Computed values

Compound, Space group, Case, Theory, Ideal shear strength (ISS) [GPa], Shear strain at peak stress [%]
orthorhombic ZrHf2N4, "Cmcm, No. 63", "plane: (0 0 1), along: 1 0 0", r²SCAN, 15.6, 30